DFT results

We ran LDA (VWN) on a W-on-Ta substitution (W(Ta)) (site 3 of 3) in Ta₅CN₄ (P-6m2, #187) (20% W substitution) and found that its average DOS within approximately ±0.4 eV of the Fermi level is 0.234 states/eV per atom. We ran GAM on Sr3Ru4Sn4 (I-42m) and found that its average DOS within approximately ±0.4 eV of the Fermi level is 0.710 states/eV per atom. When a Ni-on-Co substitution (Ni(Co)) in Pt₂Co₂SiGe (P4mm, #99) (25% Ni substitution) is calculated with r²SCAN, the average DOS within approximately ±0.4 eV of the Fermi level is 0.651 states/eV per atom and the spin polarisation of the electronic states near the Fermi level is -5.24 %. When a W-on-Ta substitution (W(Ta)) (site 1 of 3) in Ta₆VC₇ (R-3m, #166) (16.7% W substitution) is calculated with WC, the average DOS within approximately ±0.4 eV of the Fermi level is 0.379 states/eV per atom. We ran r2SCAN+D3(BJ) on an Au-on-Pt substitution (Au(Pt)) in PtPdSn₄ (P4/mmm, #123) (site fraction 1/4) and found that its average DOS within approximately ±0.4 eV of the Fermi level is 0.360 states/eV per atom. When neutral Ne in an interstitial position (Neᵢ) in Mg₆In₂N (P4/mmm, #123) (calculated in a cell of 36 atoms) is calculated with HSE06, the average DOS within approximately ±0.4 eV of the Fermi level is 0.262 states/eV per atom. When a Ge-on-Al substitution (Ge(Al)) in Fe₃Al (I4/mmm, #139) (site fraction 1/8) is calculated with r²SCAN, the average DOS within approximately ±0.4 eV of the Fermi level is 0.722 states/eV per atom, the spin polarisation of the electronic states near the Fermi level is -46.17 %, the total magnetic moment per cell is 55.19 μ_B and the largest on-site spin moment is 2.557 μ_B. When a Zr-on-Hf substitution (Zr(Hf)) (site 2 of 4) in Hf₉TiIn₂ (P4/mmm, #123) (site fraction 1/18) is calculated with MS-PBEl, the average DOS within approximately ±0.4 eV of the Fermi level is 1.035 states/eV per atom. When Ti2CdC (P63/mmc) is calculated with r2SCAN+rVV10, the average DOS within approximately ±0.4 eV of the Fermi level is 0.597 states/eV per atom. When Ag₂TeSeS (Cm, #8) is calculated with HSE06, the average DOS within approximately ±0.4 eV of the Fermi level is 0.328 states/eV per atom. When YAgAl (P31m) is calculated with HSEsol, the average DOS within approximately ±0.4 eV of the Fermi level is 0.468 states/eV per atom. We ran GGA-PBEsol on V₂Fe₃Si (P6₃/mmc, #194) and found that its average DOS within approximately ±0.4 eV of the Fermi level is 1.157 states/eV per atom, its spin polarisation of the electronic states near the Fermi level is 1.04 %, its isotropic shear modulus μ (Hill approximation) is 122.9 GPa, its modulus of elasticity (Hill average) is 313.0 GPa, its elastic constant C11 is 432.9 GPa and its elastic constant C12 is 139.2 GPa.